Formula & Space group & Theory & E_form [eV atom⁻¹] & experiment \\
\hline
O5PtY2 & Cc & DFT (r2SCAN) & -2.56 & - \\
NaO5RuSi & C2/c & DFT (r2SCAN) & -2.01 & - \\
Ba2BiNaO & P4/mmm & r²SCAN+rVV10 & -1.70 & - \\
MgBeB4C4 & Cm & r²SCAN+rVV10 & -0.16 & - \\
Bi3Ni3Ti2 & P3m1 & r²SCAN+rVV10 & -0.13 & - \\
GaN5SiTi2 & C2/m & DFT (r2SCAN) & -1.23 & - \\
Ca3NOPm3Tl2 & P4mm & r²SCAN+rVV10 & -1.33 & - \\
BiLiMg2Te & R3m & r²SCAN+rVV10 & -0.70 & - \\
Sr2InAlO5 & Pnma & DFT (r2SCAN) & -2.83 & - \\
BaTi4Cu2 & P4/nmm & DFT (r2SCAN) & -0.07 & - \\
AuNbSbTe4 & Amm2 & r²SCAN+rVV10 & -0.25 & - \\
GaMo3N5 & Cmcm & DFT (r2SCAN) & -0.45 & - \\
MoN4TiZn2 & Pc & DFT (r2SCAN) & -0.58 & - \\
Cd3Na2S4Se2 & C2 & r²SCAN+rVV10 & -0.72 & - \\
GeTe2 & I-42d & r²SCAN+rVV10 & -0.02 & - \\
AlMn4Ti4 & I4mm & DFT (r2SCAN) & -0.19 & - \\
GaO4Sc2 & P-3 & DFT (r2SCAN) & -3.13 & - \\
GeLaO6P & P2_1/c & r²SCAN+rVV10 & -2.79 & - \\
Bi2Sn3 & R-3m & r²SCAN+rVV10 & 0.04 & - \\
Ga2O5Ru & Cmcm & DFT (r2SCAN) & -1.61 & - \\
Fe3O4 & R-3m & DFT (r2SCAN) & -1.64 & Fe3O4 (magnetite, Fd-3m): formation enthalpy -1117.1 kJ/mol, or -1.654 eV/atom (298 K) \\
AlGeMgN3 & P6_1 & DFT (r2SCAN) & -1.01 & - \\
Ag11AlF39Fe3Mg11O3 & P3 & DFT (r2SCAN) & -2.73 & - \\
Bi2CMg5 & C2/c & r²SCAN+rVV10 & -0.17 & - \\